DFT results

the gas-phase dissociative ionization e⁻ + SeOBr2 → SeBr2 + O⁺ + 2 e⁻ was studied in r2SCAN-D4//ωB97X-D3(BJ) (remark: not checked against measurements), where its thermochemical threshold energy at 0 K equals 17.55 eV.

electron-impact polar dissociation of TiH gas to H⁻ + Ti⁺ was studied in CCSD(T)//ωB97X-D3(BJ) (remark: not checked against measurements), where its thermochemical threshold energy at 0 K equals 8.47 eV.

Within ωB97M-V//ωB97X-D3(BJ), the gas-phase dissociative electron attachment e⁻ + GeEt3Cl → GeEt2Cl + C2H5⁻ (remark: not checked against measurements) is found to have a thermochemical threshold energy at 0 K of 3.49 eV.

ion-pair production in the gas phase (e + TiHCl3 → TiHCl2⁺ + Cl⁻ + e) was studied in B2GP-PLYP-D3(BJ)//ωB97X-D3(BJ) (remark: not checked against measurements; a ground state's spin is unsure), where its thermochemical threshold energy at 0 K equals 9.34 eV.

Within PBE0-D3(BJ)//ωB97X-D3(BJ), the gas-phase dissociative electron attachment e⁻ + BMe(OH2) → B(OH2)⁻ (as loosely held pieces) + CH3 (remark: not checked against measurements) is found to have a thermochemical threshold energy at 0 K of -1.69 eV.

Within PBE0-D3(BJ)//ωB97X-D3(BJ), the gas-phase ion-pair formation e⁻ + Al(CH2Ph)Cl2 → Al(CH2Ph)Cl⁺ (rearranged) + Cl⁻ + e⁻ (remark: not checked against measurements) is found to have a thermochemical threshold energy at 0 K of 7.85 eV.

the electron-induced cleavage of a free W(CO)2(N2) molecule into neutral W(CO)2, the N2⁺ fragment ion and 2 outgoing electrons was studied in PBE0-D3(BJ)//ωB97X-D3(BJ) (remark: not checked against measurements), where its thermochemical threshold energy at 0 K equals 17.25 eV.

the gas-phase dissociative electron attachment e⁻ + TaMeCl2 → TaCl2⁻ + CH3 was studied in ωB97M-V//ωB97X-D3(BJ) (remark: not checked against measurements; a ground state's spin is unsure), where its thermochemical threshold energy at 0 K equals 1.41 eV.

Within r2SCAN-D4//ωB97X-D3(BJ), the gas-phase dissociative electron attachment e⁻ + Si(SiMe3)Cl3 → SiCl3 + SiMe3⁻ (remark: not checked against measurements) is found to have a thermochemical threshold energy at 0 K of 2.61 eV.

the electron-induced cleavage of a free GeH2(CF3) molecule into neutral GeH2, the CF3⁺ fragment ion and 2 outgoing electrons was studied in B2GP-PLYP-D3(BJ)//ωB97X-D3(BJ) (remark: not checked against measurements), where its thermochemical threshold energy at 0 K equals 11.15 eV.

the gas-phase ion-pair formation e⁻ + AlMe(hfac) → Al(hfac)⁻ + CH3⁺ + e⁻ (hfac: hexafluoroacetylacetonato) was studied in ωB97M-V//ωB97X-D3(BJ) (remark: not checked against measurements), where its thermochemical threshold energy at 0 K equals 10.51 eV.

Within r2SCAN-D4//ωB97X-D3(BJ), the gas-phase ion-pair formation e⁻ + Ta(NtBu)(OH)3 → Ta(OH)3⁺ + NtBu⁻ + e⁻ (remark: not checked against measurements) is found to have a thermochemical threshold energy at 0 K of 11.74 eV.

the gas-phase dissociative ionization e⁻ + MoCl(PMe3)2 → Mo(PMe3)2 + Cl⁺ + 2 e⁻ was studied in B2GP-PLYP-D3(BJ)//ωB97X-D3(BJ) (remark: not checked against measurements), where its thermochemical threshold energy at 0 K equals 17.94 eV.

Within B2GP-PLYP-D3(BJ)//ωB97X-D3(BJ), the gas-phase dissociative electron attachment e⁻ + HfCl2(NMe2) → HfCl(NMe2) + Cl⁻ (remark: not checked against measurements; the spin-orbit correction may lower a closed shell slightly too much) is found to have a thermochemical threshold energy at 0 K of 1.71 eV.

the gas-phase ion-pair formation e⁻ + Al(allyl)Me2 → AlMe2⁺ + allyl⁻ + e⁻ was studied in B2GP-PLYP-D3(BJ)//ωB97X-D3(BJ) (remark: not checked against measurements), where its thermochemical threshold energy at 0 K equals 8.52 eV.

the gas-phase dissociative ionization e⁻ + BMe2(AsH3) → BMe2⁺ + AsH3 + 2 e⁻ was studied in ωB97M-V//ωB97X-D3(BJ) (remark: not checked against measurements; the neutral has a lower form), where its thermochemical threshold energy at 0 K equals 6.29 eV.

the gas-phase dissociative electron attachment e⁻ + CHF2CF2CHF2 → CHF2CFCHF2⁻ + F (parent molecule: 1,1,2,2,3,3-hexafluoropropane) was studied in PBE0-D3(BJ)//ωB97X-D3(BJ) (remark: not checked against measurements), where its thermochemical threshold energy at 0 K equals 2.96 eV.

Within PBE0-D3(BJ)//ωB97X-D3(BJ), the gas-phase dissociative electron attachment e⁻ + AlH3(C2H4) → AlH2(C2H4) + H⁻ (remark: not checked against measurements) is found to have a thermochemical threshold energy at 0 K of 2.02 eV.

Within r2SCAN-D4//ωB97X-D3(BJ), the gas-phase dissociative electron attachment e⁻ + Ge(vinyl)2 → Ge(vinyl) + C2H3⁻ (remark: not checked against measurements) is found to have a thermochemical threshold energy at 0 K of 2.55 eV.

the Ir(O2CH)2⁺ + O2CH + 2e⁻ channel in electron ionization of gas-phase Ir(O2CH)3 was studied in r2SCAN-D4//ωB97X-D3(BJ) (remark: not checked against measurements), where its thermochemical threshold energy at 0 K equals 11.78 eV.

Within PBE0-D3(BJ)//ωB97X-D3(BJ), the gas-phase dissociative ionization e⁻ + GaMe2F → GaMeF + CH3⁺ + 2 e⁻ (remark: not checked against measurements) is found to have a thermochemical threshold energy at 0 K of 13.10 eV.

Within PBE0-D3(BJ)//ωB97X-D3(BJ), the gas-phase dissociative electron attachment e⁻ + SnH2(NMe2) → SnH2⁻ + NMe2 (remark: not checked against measurements) is found to have a thermochemical threshold energy at 0 K of 0.36 eV.

Within r2SCAN-D4//ωB97X-D3(BJ), the gas-phase dissociative electron attachment e⁻ + phenol → OPh⁻ + H (remark: not checked against measurements) is found to have a thermochemical threshold energy at 0 K of 1.34 eV.

dissociative ionization of gaseous WH2 into WH + H⁺ + 2 e⁻ by electron impact was studied in PBE0-D3(BJ)//ωB97X-D3(BJ) (remark: not checked against measurements), where its thermochemical threshold energy at 0 K equals 16.39 eV.